1. Sr3Sc2Li2O5Se2 (I4/mmm, #139): HSE calculated bandgap 4.2 eV